First-principles data

Compound  Symmetry  Case  Functional  Remark  Result
hydroxyl-terminated monoclinic HfO2(-111) with 2.3 terminal and 2.3 bridged OH per nm²  -  band of the Hf-O stretch of O bonded to two Hf and Ru (mixed with the antisymmetric Hf-O stretch of O bonded to three Hf and Ru; Ru-O stretch of O bonded to two Hf and Ru; the higher in wavenumber of 2 such; one mode per cell) at the reacting site after the step O-H* + RuCp2 → O-Ru(C5H5)* + CpH, 1.3 nm² cell  r2SCAN+rVV10  the product may have lower forms; less sure, as it couples to atoms that were held  contrib. of named motion to band 45 %
elementary step CH2CHCC* + * → CHCHCC* + H* on Rh(100)  -  -  rev-vdW-DF2  this method missed its lab check  activation barrier relative to the adsorbed reactant 0.40 eV
fluorinated α-Al2O3(0001), with 10.2 F per nm²  -  ligand transfer F* + Sn(acac)2 → acac* + SnF(acac), which hands acac to a top Al atom (originally bonded to 2 O and 2 F), 1.37 nm² cell  rev-vdW-DF2//r2SCAN+rVV10  not checked against measurements; the starting site has a lower form  adsorption energy of the reactant in the initial state, negative when bound -0.37 eV; reaction energy ΔE = E(separated products) − E(separated reactants) -1.26 eV; ΔE_rxn (separated reactants → adsorbed products, before desorption) -2.05 eV; E_des of the gaseous product 0.78 eV
otherwise clean InN(10-10)  -  reaction NH3(g) + CH3* → NH2* + CH4(g) (exchange with a surface group; the molecule's H atom bonds to the surface group's C atom, and the rest of the molecule stays on the surface) at a surface In atom, a neighbouring N bears H, 1.61 nm² cell  r2SCAN+rVV10  not checked against measurements  ΔE_ads before reaction (negative if bound) -1.52 eV; net reaction energy including product desorption, from separated reactants to separated products -0.70 eV; ΔE_rxn from the separated reactants to the adsorbed products, prior to desorption -0.65 eV
tetragonal MoSi2(110) surface (Mo/Si-terminated) containing one Sn-on-Mo point defect 4.6 Å deep  -  -  rev-vdW-DF2  -  height h of Sn above the top atoms of the bare surface -4.25 Å; off-site relaxation distance of tin 0.31 Å; Sn–Si nearest-neighbour distance 2.73 Å; Sn–Mo nearest-neighbour distance 3.01 Å; q_Bader(Sn) 0.34 e; maximal displacement magnitude among host atoms 0.39 Å
CF adsorbed on the Ru(0001) surface precovered with 3.9 × 10^14 CN/cm²  -  1.02 nm² cell  rev-vdW-DF2  -  shortest adsorbate-to-substrate C–Ru bond distance 2.01 Å; adsorbate C–F bond length 1.32 Å
surface step Ta(CH3)3Cl2* + H* → Ta(CH3)3Cl* + HCl* on the Si-terminated TaSi2(10-12) surface carrying 13.8 preadsorbed H per nm²  -  1.53 nm² cell  harmonic transition-state theory on rev-vdW-DF2  this method missed its lab check on clean surfaces' barriers; the surface itself rearranges; the layer rearranges into a higher form than its reference, and a lower one may exist; may be too fast, as any rise to the separated fragments isn't counted  200 °C forward rate constant per site at unit coverages, log10(k/s⁻¹) -8.1; 300 °C forward rate constant per site at unit coverages, log10(k/s⁻¹) -4.3; 400 °C forward rate constant per site at unit coverages, log10(k/s⁻¹) -1.7
layer of atomic O on the (111) facet of Ir  -  15.5 O atoms/nm²  rev-vdW-DF2  this method missed its lab check on pure metals; metastable, as a structure with a displaced host atom lies lower  integral adsorption energy per O atom relative to gaseous H2O − H2, negative if exothermic 1.26 eV
antipolar orthorhombic (Pbca) Hf0.5Zr0.5O2 with S on 6.25% of the anion sites  -  stress-free, one quasi-random Hf16Zr16O60S4 cell  DFT-r2SCAN  not checked against measurements  energy relative to the polar orthorhombic Pca2_1 phase -13.8 meV per formula unit
cleavage of the Si–O bond in Si(CH3)2(OH)-OSi(OH)3, a molecular model of low-k organosilicate glass, by aqueous H3PO4 + H3O⁺  -  3 further explicit waters, etchant at 1 mol/L, its parts already together, associative path  LC-ωPBE-D3(BJ)/SMD//B3LYP-D4  this method missed its lab check  G_rel of the reactant complex (RC) at 25 °C, with the infinitely separated reactants set to zero 19.8 kJ/mol; G_rel of the 1st TS (forming Si–O bond, 25 °C, zero at separated reactants) 59.3 kJ/mol; free energy of the adduct intermediate relative to the isolated reactants at 25 °C 48.3 kJ/mol; Gibbs energy change from the separated reactants to transition state 2 (Si–O bond scission accompanied by 2 hydrogen transfers) at 25 °C 94.3 kJ/mol; product-complex free energy at 25 °C, referenced to the free reactants 16.0 kJ/mol
α-AlF3(01-12) plus one AlF3 unit  -  reaction Al(NH2)2* + F* + NH3(g) → Al(NH2)3* + HF(g) at the added Al atom (originally bonded to 5 F), 1.92 nm² cell  rev-vdW-DF2//r2SCAN+rVV10  not checked against measurements  ΔE_rxn for the ligand-uptake step 0.58 eV
amorphous In-Ga-Zn oxide (In:Ga:Zn = 1:2:1)  -  Ga atom (neighbours O at 1.83, 1.84 and 1.84 Å; H at 1.60 Å; nearest metal Zn at 2.93 Å; 1.6 Å from the defect) at an O vacancy holding two H (charge 0; as two H on metals; the missing O was bonded to 2 Ga and 1 Zn; nearest metals Zn at 1.7 Å, Ga at 1.9 Å, Ga at 2.1 Å, Ga at 3.1 Å and Zn at 3.3 Å)  LAK on r2SCAN geometries  such values missed their lab check; a learned potential made the glass  ⁷¹Ga quadrupolar coupling constant C_Q 21.9 MHz; asymmetry ηQ of the quadrupole coupling tensor 0.03
Cu  Fm-3m  ordered alloy with Mg on 1 of 16 Cu sites, neutral Cu15Mg cell of symmetry Im-3m, in tension along [110], other stresses relaxed  DFT-r2SCAN  -  ε_trans along [001] at ε_axial = +8.1% -8.2 %; ε_trans along [001] at ε_axial = +8.8% -9.0 %; ε_trans along [001] at ε_axial = +10% -11.0 %
wurtzite AlN  P63mc  Ti on Al's site next to Zr on Al's site, charge +1, spin 1/2, about Cs symmetry, nucleus: N with 3 Al at 1.88 to 1.93 Å, 1 Ti at 2.05 Å and 1 Zr at 2.87 Å, 2.05 Å from the atom with the most spin  DFT-HSE06  -  ¹⁴N isotropic hyperfine coupling constant -2.52 MHz; nitrogen-14 anisotropic hyperfine parameter (A∥ − a)/2 1.87 MHz; e²Qq/h (¹⁴N) -0.66 MHz; asymmetry of the EFG tensor 0.34; Voronoi atomic spin population ρ 0.040 electrons; l = 0 projected spin population in the atom's PAW sphere -0.001 electrons
isolated Ir atom dissolved in borosilicate glass (B/Si = 4/15)  -  charge +3, mean over cells' lowest sites  DFT-r2SCAN  this method missed its lab check; the glass is a bond-switching model  nearest-neighbor distance of Ir 2.08 Å
argutite (GeO2)  -  (N(O) + As(Ge)) complex, in its lowest form at each charge  DFT-HSE06  not checked against measurements  (+1/0) CTL above the VBM 1.54 eV; pressure coefficient of ε(+1/0) − EV -3 meV/GPa; pressure coefficient of the (+1/0) transition level relative to the conduction band, as depth below the CBM 56 meV/GPa
aqueous-phase scission of the scandium–oxygen bond in Sc(OH)2(H2O)-OSc(OH)2(H2O) (a molecular model for Sc2O3) by H2O2 (whose oxygen–oxygen bond stays intact)  -  3 further explicit waters, etchant at 1 mol/L, a path on which the metal first binds the new group  PBE0-D3(BJ)/SMD//B3LYP-D4  this method missed its lab check; the change with temperature is unreliable; the metal has fewer neighbors than in many solids, so may react far more easily than its film; the metal may hold too few waters; ωB97M-V's barriers on metals are below measured ones; forms with a further bridge, which can be much lower, were left out  base-10 logarithm of the per-bond Eyring rate in s⁻¹ at 80 °C and an etchant concentration of 1 mol L⁻¹ 6.5
zinc-blende InP  -  (N(P) + Be(In)) complex, charge +2, Cs symmetry, further mode above the host's phonon bands: the 4th highest of 4, largest on a P with 4 In as neighbours  DFT-r2SCAN  -  harmonic wavenumber ν̃ 350 cm⁻¹
amorphous In-Ga-Zn oxide (In:Ga:Zn = 2:3:1)  -  O atom (of a hydroxyl; neighbours Ga at 2.01 Å (which has 5 O), In at 2.18 Å (6 O), In at 2.38 Å (6 O); H at 0.972 Å; 0.97 Å from the defect) at interstitial H (charge +1; as a hydroxyl; nearest metals Ga at 2.5 Å, In at 2.6 Å, In at 2.8 Å, In at 2.8 Å and In at 3.1 Å)  LAK on r2SCAN geometries  such values missed their lab check; a learned potential made the glass; the sign means little, as η is near 1  ¹⁷O quadrupolar coupling constant C_Q -6.52 MHz; asymmetry ηQ of the quadrupole coupling tensor 0.84
wurtzite Al0.86B0.14N(0001) capacitor with short-circuited Cu(111) electrodes  -  8 cation planes thick, ordered alloy with zigzag chains of the rarer cation, fcc Cu strained to fit the film, abrupt single-domain model  r2SCAN+rVV10  not checked against measurements; the electrode is strained by up to 6.1%  Ez in the film (+z along the out-of-plane polarization) -3.6 MV/cm
gaseous TaF5(NCMe)  -  name: (acetonitrile)pentafluorotantalum  G0W0@ωB97X-D3(BJ)//ωB97X-D3(BJ)  not checked against measurements  EB of occupied level 13 (numbered from the HOMO, degenerate levels grouped) 30.8 eV; EB of occupied level 14 (numbered from the HOMO, degenerate levels grouped) 35.0 eV; EB of occupied level 15 (numbered from the HOMO, degenerate levels grouped) 36.2 eV
a-InGaZnO (In:Ga:Zn = 5:1:6)  -  Ga atom (bonded to 4 O; 3.85 Å from the defect) at interstitial H (charge -1; as H on metal; nearest metals Zn at 1.6 Å, Zn at 1.7 Å, In at 3.1 Å, In at 3.4 Å and Zn at 3.4 Å)  DFT-r2SCAN  such values missed their lab check; a learned potential made the glass; usually not the lowest form at this charge; includes a lasting rearrangement of the glass; the sign means little, as η is near 1  ⁷¹Ga quadrupolar coupling constant C_Q -14.0 MHz; asymmetry ηQ of the quadrupole coupling tensor 0.90
Au  Fm-3m  Ta migration by the vacancy mechanism, path: the lowest for long-range travel, on Au's site, paired with a vacancy of Au  DFT-r2SCAN  the same calculation in PBEsol missed its lab check  lowest principal value of the elastic dipole difference, saddle point minus orientation-averaged ground state (positive = expansive) 0.5 eV; middle eigenvalue of ΔP = P_saddle − ⟨P_ground state⟩, with ⟨ ⟩ the average over orientations (positive for lattice expansion) 2.3 eV; largest eigenvalue of ΔPij = Pij(saddle) − ⟨Pij(ground state)⟩ averaged over orientations (positive for lattice expansion) 8.7 eV
initially clean Al(111) surface with F at a coverage of 4.8 × 10¹⁴ cm⁻²  -  recoil ejection of AlF from the surface, kick along the outward normal to the group AlF as a whole, which has 3 Al-F bonds to the surface and whose Al lies 1.63 Å below the highest atom, 0.83 nm² cell at 0 K  r2SCAN molecular dynamics  this method missed its lab check on differences between elements' cohesive energies; the threshold for a recoil of one of its atoms alone could be quite different  recoil energy threshold 9.44 eV; threshold recoil energy divided by the unrelaxed removal energy 1.38
gas-phase dissociative ionization e⁻ + HfCl3(OEt) → HfCl3 + OEt⁺ (rearranged) + 2 e⁻  -  -  CCSD(T)//ωB97X-D3(BJ)  not checked against measurements  thermodynamic threshold energy at 0 K 11.78 eV
nitrided SiO2 on the polar faces of 4H-SiC  -  interstitial H (charge +1; at the interface at the C face (000-1) of 4H-SiC; nearest its centre are H at 0.0 Å, N at 1.0 Å and O at 2.0 Å) in a stack  PBEsol on HSE06 geometries  atoms' shifts narrowly missed their lab check; one small model of the interface  defect-induced initial-state ΔEB(C 1s) for one atom at a distance of 3.2 Å from the defect center 0.57 eV; initial-state ΔBE(N 1s) due to the defect (avg. of 2 atoms, 3.2 Å from defect center) 0.55 eV
Si-I  -  (Ni(i) + In(Si)) complex, net spin 0 μB at charge +1 and 1 μB at charge 0  DFT-HSE06  such energies were too low in their lab check  photon energy of vertical emission on electron capture at charge +1, if radiative 0.92 eV; vertical absorption energy for exciting an electron from the defect at charge 0 to the conduction band 1.14 eV; Franck-Condon photoionization energy for hole release from charge +1 0.22 eV
clean monoclinic WO3(001)  -  ordered monolayer of the phosphonic acid C6H2F5O3P (R-PO(OH)2 → RPO3H* + H*, R = pentafluorophenyl, H* on a surface anion), 1.84 molecules per nm², 1 per cell  rev-vdW-DF2  not checked against measurements; protons moved, so the layer isn't quite the equation's product  monolayer formation energy per molecule from the uncoated substrate and the vapor (negative values favorable) -2.15 eV; areal reaction energy ΔE/A (uncoated surface and gas as reference, ΔE < 0 favorable) -4.0 eV/nm²
amorphous InGaZnO4 of low density (4.75 g/cm³)  -  Zn atom (neighbours O at 1.87, 1.95, 2.17 and 2.27 Å; nearest metal Ga at 3.14 Å; 3.82 Å from the defect) at an O vacancy (charge +2; the missing O was bonded to 3 In and 1 Ga; nearest metals In at 2.0 Å, In at 2.2 Å, Ga at 2.4 Å, In at 2.8 Å and Zn at 3.6 Å)  HSE06 on r2SCAN geometries  such values missed their lab check; a learned potential made the glass; includes a lasting rearrangement of the glass; the sign means little, as η is near 1  ⁶⁷Zn C_Q 45.6 MHz; asymmetry ηQ of the quadrupole coupling tensor 0.93
perovskite BaTiO3 with 2 K on the Ba site and 1 O vacancy in 8 formula units  -  lowest arrangement found, stress-free, space group Cm, pseudocubic axes a ≤ b ≤ c  r2SCAN+rVV10  not checked against measurements; the cell is polar, so this may be a frozen ferroelectric's response; includes local shifts around the defects  ionic dipole moment per unit volume from formal charges 22.4 μC/cm2
gaseous SnHEt3  -  name: triethylhydridotin  CCSD(T)//ωB97X-D3(BJ)  not checked against measurements; the ion is at best metastable  adiabatic electron affinity EA_ad -0.67 eV; anion vertical detachment energy 0.68 eV
wurtzite GaN  -  (Zn(Ga) + As(N)) complex, charge 0, spin 1/2, about Cs symmetry, nucleus: Ga with 3 N at 1.92 to 1.93 Å and 1 As at 2.29 Å, 2.29 Å from the atom with the most spin  r2SCAN on HSE06 geometries  -  ⁶⁹Ga quadrupole coupling constant 14.3 MHz; Voronoi atomic spin population ρ 0.009 electrons